- ScGaAlN₃ in I4mm, #107, at 8 GPa: WC calculated bandgap 0.66 eV